Computed values

Within PBEsol+DMFT, a sheet of VSnS4 [P2/c] (1 layer) is found to have a calculated band gap of 0.0 eV.

The (11-20) surface of SrAuAg2 [R3m] (4.7 Å film) was studied in HSE, where its calculated band gap equals 0.0 eV.

Within HSE, a slab model of the (001) surface of In1 Ti3 (~10 Å slab cut parallel to {10-10} of the hexagonal parent structure, with Tl occupying the outermost In sites) is found to have a calculated band gap of 0.0 eV.

Within HSE, the Cs2 F6 Na1 Ti1(110) surface [#225] (6.2 Å slab) is found to have a calculated band gap of 2.5 eV.

Au1 In2 Yb1 [#63] was studied in rMS-RPBEl (remark: 4f levels left out), where its calculated band gap equals 0.0 eV.

Within LDA, CdSbO2Cl [P21/m] is found to have a calculated band gap of 2.4 eV.

A (100) film of BaAu2InSn (about 9 Å thick, with Pt for the outermost Au) was studied in GGA-PBEsol, where its calculated band gap equals 0.0 eV.

the Cl6 Cs1 Hg1 In1(11-20) surface [#149] (10.1 Å slab) was studied in HSE, where its calculated band gap equals 4.3 eV.